{"formula": "SrBiO3", "sg": "C2/c", "xc": "r²SCAN shifted to the HSE06 gap", "computed onset above band gap [eV]": 0.57, "onset of direct absorption at 10 per μm [eV]": 2.03, "direct absorption at 589 nm [per μm]": 31, "efficiency of an ideal solar cell 0.5 μm thick by direct absorption [%]": 16.7}
{"formula": "RbEuPS4", "sg": "P21/m", "xc": "r²SCAN+rVV10 shifted to the HSE06 gap", "computed onset above band gap [eV]": 0.19, "onset of direct absorption at 10 per μm [eV]": 2.86, "direct absorption at 589 nm [per μm]": 0.00, "efficiency of an ideal solar cell 0.5 μm thick by direct absorption [%]": 14.8}
{"formula": "Ag4CuF6", "sg": "P4/mnc", "xc": "r²SCAN shifted to the HSE06 gap", "computed onset above band gap [eV]": 0.68, "onset of direct absorption at 10 per μm [eV]": 4.78, "direct absorption at 589 nm [per μm]": 0.00, "efficiency of an ideal solar cell 0.5 μm thick by direct absorption [%]": 3.5}
{"formula": "FrCuUSe3", "sg": "Cmcm", "xc": "r²SCAN+rVV10 shifted to the HSE06 gap", "computed onset above band gap [eV]": 0.23, "onset of direct absorption at 10 per μm [eV]": 2.46, "direct absorption at 589 nm [per μm]": 0.00, "efficiency of an ideal solar cell 0.5 μm thick by direct absorption [%]": 13.9}
{"formula": "DyPaN2Se", "sg": "I4mm", "xc": "r²SCAN shifted to the HSE06 gap", "remark": "4f levels left out", "computed onset above band gap [eV]": 0.08, "onset of direct absorption at 10 per μm [eV]": 2.98, "direct absorption at 589 nm [per μm]": 0.00, "efficiency of an ideal solar cell 0.5 μm thick by direct absorption [%]": 9.2}
{"formula": "SnVF4", "sg": "Cmmm", "xc": "r²SCAN+U shifted to the HSE06 gap", "computed onset above band gap [eV]": 0.39, "onset of direct absorption at 10 per μm [eV]": 4.06, "direct absorption at 589 nm [per μm]": 0.00, "efficiency of an ideal solar cell 0.5 μm thick by direct absorption [%]": 11.7}
{"formula": "BaU2S5", "sg": "P2_1/c", "xc": "r²SCAN shifted to the HSE06 gap", "computed onset above band gap [eV]": 0.00, "onset of direct absorption at 10 per μm [eV]": 1.84, "direct absorption at 589 nm [per μm]": 12, "efficiency of an ideal solar cell 0.5 μm thick by direct absorption [%]": 26.7}
{"formula": "Sb2TeS2", "sg": "C2/m", "xc": "r²SCAN+rVV10 shifted to the HSE06 gap", "computed onset above band gap [eV]": 0.03, "onset of direct absorption at 10 per μm [eV]": 1.79, "direct absorption at 589 nm [per μm]": 22, "efficiency of an ideal solar cell 0.5 μm thick by direct absorption [%]": 29.3}